DFT results

Q: What does rev-vdW-DF2 give for SiHCl$_{3}$ adsorbed on Ni/Si-terminated NiSi(111) precovered with 0.6 iPr-dad per nm² (1.54 nm² cell, iPr-dad: 1,4-diisopropyl-1,4-diazabutadiene)?
A: The Cl–Si bond distance in the adsorbate is 2.05 Å and the Si–H bond distance in the adsorbate is 1.48 Å.